* hydroxylated monoclinic HfO2(-111), with 2.3 terminal OH, 2.3 bridging OH and 2.3 H2O per nm², surface Hf atom (bonded to 6 O, and to S of the adsorbate; 2.0 Å below the adsorbate-free surface's top heavy atom) beside intact adsorbed EtSH, coverage 0.76 per nm²: r2SCAN on r2SCAN+rVV10 geometries Bader charge on Hf in the ground state 2.63 e, Hf Bader charge (core-hole state, incl. hole charge) 2.74 e